- BaSeS (Cmcm): r²SCAN and r²SCAN+rVV10 highest polar longitudinal frequency 387 cm-1
- Hg2Mo2O7 (P-1, No. 2): r²SCAN highest polar longitudinal frequency 972 cm-1